Computed values

Mo deposition on an Mo(321) substrate by thermal ALD with sequential exposures to MoOCl4 and then Si2H6, doses: 10 Pa for 2 s then 100 Pa for 10 s, with 5 s purges
functional: a mean-field microkinetic model on r²SCAN+rVV10//rev-vdW-DF2 (worse than guessing on published processes)
remark: this model missed its lab check; every site acts as a step edge in the model; saturation is unsure, as dense layers rebuild the surface; no growth of Mo, with solid SiO2 favoured; that may be false, as this functional puts deposition too far uphill
net per-cycle Mo growth at 100 °C: 0.00 atoms/nm²
net per-cycle Mo growth at 200 °C: 0.00 atoms/nm²
net per-cycle Mo growth at 300 °C: 0.00 atoms/nm²
net per-cycle Mo growth at 400 °C: 0.00 atoms/nm²

the gas-phase reaction Se(SiMe3)2 + NH3 → Se(SiMe3)(NH2) + SiHMe3
functional: ωB97M(2)//PBE0-D3(BJ)
remark: not checked against measurements; a lower saddle may have been missed; the barrier from the reactants' complex may be much higher
one-step barrier height in enthalpy at 298 K with respect to the free reactants: 401.2 kJ mol⁻¹

reaction Ti(N(CH3)2)Cl* → Ti(N(CH3)2)* + Cl* on N/Ti-terminated TiN(100)
functional: r²SCAN+rVV10//rev-vdW-DF2
remark: the same calculation in rev-vdW-DF2 missed its lab check
activation barrier relative to the adsorbed reactant: 1.71 eV

Mg in place of one Si atom in the top plane of the Si-terminated MnP-type RhSi(011) surface, lattice parameters b < a < c
functional: BEEF-vdW on rescaled rev-vdW-DF2 geometries
remark: the same calculation in rev-vdW-DF2 missed its lab check on pure metals
substitution energy E_sub (Mg on the Si site, elemental solid reference states): 0.33 eV
segregation energy E_seg with respect to the same type of site at a depth of 4.2 Å (negative if this site is favoured): -1.09 eV

CH3NHCCH2 adsorbed on the Rh (111) facet
functional: RPBE//rev-vdW-DF2
remark: the same calculation in rev-vdW-DF2 missed its lab check
formation energy (gas-phase references: CH4, NH3, H2): 3.82 eV

wurtzite aluminium nitride [P6_3mc], N vacancy defect, overall spin moment 1 μB when the defect charge is 0, 0 μB when it is -1
functional: DD-r²SCAN
remark: the spin is unsure; a lower electronic state was found; such values missed their lab check
emission bandwidth at 0 K for hole capture by a center of charge -1: 0.57 eV

CaF2 [Fm-3m], H on F's site
functional: r²SCAN with HSE06 band edges
remark: a charge may not be stable; the host's gap may be too narrow; the carriers probably lie mostly on the host's atoms
(0/−2) CTL above the VBM: 9.43 eV
(0/−2) CTL below the CBM: 0.02 eV

RhF6 crystal, molecular crystal, space group Pnma, 4 formula units per primitive cell, hypothetical packing copied from the Ir analogue
functional: PBE0-D4//rev-vdW-DF2
remark: the same calculation in rev-vdW-DF2 missed its lab check on differences between like compounds; melting and decomposition are ignored
vapour pressure at -150 °C expressed as log₁₀(p/Pa): -1.6
vapour pressure at -100 °C expressed as log₁₀(p/Pa): 2.7
vapour pressure at -50 °C expressed as log₁₀(p/Pa): 5.0
vapour pressure at 25 °C expressed as log₁₀(p/Pa): 6.9
T_sub(P_vap = 1 Torr): 165 K

amorphous InGaZnO4 (cooled at 3 K/ps), O atom (bonded to 2 In and 1 Ga at 1.87 to 2.19 Å), defect-free, quenched sample 5
functional: LAK on r²SCAN geometries
remark: such values missed their lab check; a learned potential made the glass
¹⁷O quadrupole coupling constant (C_Q): 5.24 MHz

diamond cubic elemental silicon [Fd-3m], defect pair of a substitutional Ge atom and C in an interstitial position, charge 0, Cs symmetry, atom: the defect's C, with 3 Si as neighbours
functional: r2SCAN
largest wavenumber from the one-atom partial Hessian (rest of the lattice frozen): 871 cm⁻¹
second-highest vibrational wavenumber from the single-atom partial Hessian (all other atoms frozen): 821 cm⁻¹
single-atom vibrational frequency in the softest direction with all other atoms frozen: 192 cm⁻¹

tetragonal ZrO2:Ti (P42/nmc, Ti at 12.5% of cations), ε_xx = ε_yy = +2% referred to the polar phase's (001) plane, this phase's own lowest-energy orientation, one SQS realization, Zr28Ti4O64
functional: LDA
remark: the same calculation in r2SCAN+rVV10 missed its lab check; the tetragonal cell is distorted, and is tetragonal only on average
direction-averaged clamped-strain static permittivity: 37.3
clamped static out-of-plane κ for a fourfold axis lying in the film plane: 43.9
lowest eigenvalue of the clamped static dielectric tensor: 20.5
second-largest principal static permittivity at constant strain: 41.4
ε_max^S (static, largest principal value): 49.9

F-covered amorphous SiO2 (4.1 F atoms/nm²), ligand transfer F* + SiCl4 → Cl* + SiFCl3, which hands Cl to a top Si atom (originally bonded to 3 O and 1 F), in-plane supercell area: 1.45 nm2
functional: r²SCAN+rVV10
remark: one patch of a glass that a learned potential made
product-state length of the new Cl-Si bond: 2.01 Å

the aqueous cleavage of the Si-N bond of Si(NH2)2F-NH2 (a cluster model of silicon nitride) by water (helped by H3PO4), 3 further explicit waters, etchant at 1 mol/L, associative path
functional: r²SCAN-D4/SMD//B3LYP-D4
remark: this method missed its lab check; the change with temperature is unreliable; ωB97M-V's Si-N barriers are far below those from measured etch rates
log10 of the pseudo-first-order Eyring rate constant per bond in s⁻¹ at 80 °C and 1 mol/L etchant: -1.0
log10 of the pseudo-first-order Eyring rate constant per bond in s⁻¹ at 160 °C and 1 mol/L etchant: 1.5

a regular Hf-O bond near the interface of amorphous HfO2 on amorphous InGaZnO4, 2.3 Å into the amorphous HfO2 from interface 1, total charge 0, reaction: Hf-O + H2 → Hf-H + H-O
functional: HISS
remark: one path at one site in one model; not checked against measurements
initial-state energy relative to the isolated neutral site and gas-phase H2: 1.30 eV
energy of the transition state with respect to the neutral site plus free H2: 1.75 eV
final-state energy on the reaction path, measured from the unreacted neutral site and isolated H2: 1.23 eV

charge-compensated La/Ga co-doped polar orthorhombic ZrO2 (Pca2_1) with La on 6.25% and Ga on 6.25% of cation sites and vacancies on 3.12% of O sites, fully relaxed, single Zr28La2Ga2O62 SQS
functional: PBEsol
remark: the polar phase is strongly distorted; linear only in small fields
direction-averaged clamped-strain static permittivity: 40.6
clamped static relative permittivity along a (long axis): 22.7
strain-clamped static dielectric constant ε_bb: 32.0
static relative permittivity ε_r along the polar c-axis at constant strain: 67.1

OH-covered Cu2O(100) (5.6 bridging OH per nm²), a model for native Cu oxide, tricarbonyl(trimethylenemethane)ruthenium adsorbed on a full inhibitor layer of butanethiol (bound by BuSH + OH* → C4H9S* + H2O; 5.6 per nm²), 1.43 nm² slab cell, gas phase at 10 Pa
functional: transition-state theory on r²SCAN+rVV10
remark: not checked against measurements; with estimated vibrations
log10 of the equilibrium site occupancy (fraction of sites) by the intact molecule at 250 °C, neglecting reactions: -10.8